Computed values

* Bi$_{3}$SbTe$_{6}$ [R-3m], B$_{Te}$, an ordered alloy, on the 3a site with 6 Bi neighbours at a mean 3.26 Å: r²SCAN+rVV10 distance from the B atom to its nearest neighbour, Te (charge +5) 2.28 Å, displacement of the B atom from the lattice site (charge +5) 5.03 Å, distance from the B atom to its nearest neighbour, Bi (charge -3) 2.71 Å, displacement of the B atom from the lattice site (charge -3) 0.00 Å
* Mg3CdTe4 [P-43m], interstitial B, an ordered alloy: hybrid DFT (HSE06) distance from the B atom to its nearest neighbour, Te (charge +3) 2.32 Å, distance from the B atom to its nearest neighbour, Cd (charge +1) 2.17 Å, distance from the B atom to its nearest neighbour, Te (charge 0) 2.12 Å, distance from the B atom to its nearest neighbour, Cd (charge -1) 2.22 Å